Computed values

Within r2SCAN, InAg2KF6 (space group P2_1/c) is found to have a density of states effective mass for electrons of 0.52 m0, a 300 K effective density of conduction-band states NC of 9.3e+18 per cm³, an energy separation to the next conduction band of 2.06 eV, a valence-band hole effective mass of 10 m0, a hole density-of-states effective mass of 13 m0 and a Nv at room temperature of 1.2e+21 per cm³.

CuCo (space group P-3m1) was studied in r2SCAN, where its ρλ figure of merit along the worst transport axis equals 21.5 ×10⁻¹⁶ Ω m².

Zn3Ca2Sr2Si5 (space group P-6m2) was studied in r2SCAN, where its average interband dielectric loss factor ε″ over the 800–2500 nm band equals 11.

Within r2SCAN+rVV10, VTe3 (space group P2_1/m) is found to have an electronic density of states N(EF) with SO coupling of 0.44 per eV per atom.